Simulation summary

nickel monosilicide [Pnma], oxygen displaced off-center from the silicon lattice site; r²SCAN + defect scattering theory (remark: not checked against measurements); residual resistivity in the dilute limit (averaged over directions): 27.5 μΩ cm per at.%; residual resistivity in the dilute limit (along a): 18.7 μΩ cm per at.%; residual resistivity in the dilute limit (along c): 31.9 μΩ cm per at.%
ScSi [Cmcm], interstitial N next to a vacancy of Sc; RPBE + defect scattering theory (remark: not checked against measurements; probably only metastable against splitting into two defects; another form has nearly the same energy); residual resistivity in the dilute limit (averaged over directions): 61.9 μΩ cm per at.%
Al6Re [Cmcm], interstitial O next to a vacancy of Al, vacancy on the 8f Al site; r²SCAN + defect scattering theory (remark: not checked against measurements; only the initial slope, as a whole at.% may add far less; only metastable, as the same atoms are lower as a pair); residual resistivity in the dilute limit (averaged over directions): 65.8 μΩ cm per at.%; residual resistivity in the dilute limit (along a): 96.8 μΩ cm per at.%; residual resistivity in the dilute limit (along b): 49.9 μΩ cm per at.%; residual resistivity in the dilute limit (along c): 50.8 μΩ cm per at.%
zirconium trialuminide [I4/mmm], interstitial C atom next to a missing Al atom, vacancy on the 4e Al site, in a hole beside the vacant site, D023 structure; PBEsol + defect scattering theory (remark: not checked against measurements); residual resistivity in the dilute limit (averaged over directions): 22.5 μΩ cm per at.%
Al3Ni [Pnma], interstitial N atom next to a missing Al atom, 4c-site Al vacancy; LAK + defect scattering theory (remark: not checked against measurements; a host atom left its site as it relaxed); residual resistivity in the dilute limit (averaged over directions): 48.7 μΩ cm per at.%